Calculated properties

Compound  System  Theory  Remark  Initial-state In 1s core-level shift (CLS) from the mean In binding energy in the defect-free film [eV]  In 1s binding energy shift in the initial-state approximation, relative to the same atom without the defect [eV]
a-InGaZnO₄ (low density, 5.53 g/cc)  In atom (bonded to 6 O; 3.57 Å from the defect) at an O vacancy holding one H (charge +1; as H on metal; the missing O was bonded to 3 In and 1 Ga; nearest metals Ga at 1.9 Å, In at 2.2 Å, In at 2.4 Å, In at 2.6 Å and Zn at 3.3 Å)  r2SCAN meta-GGA  not checked against measurements; a learned potential made the glass; includes a lasting rearrangement of the glass; without the cell's charged background, about 0.2 eV higher per unit of positive charge; with the core hole its sign may differ  -0.20  0.04